compound & space group & case & theory & remark & Young's modulus (Hill average) [GPa] \\
\hline
Cr$_4$AlGa & P4/mmm, tetragonal & 1 + 1 superlattice & DFT (PBEsol) & doubtful: the cells may be in different spin or electronic states, so their differences needn't come from the stated change & 282.0 \\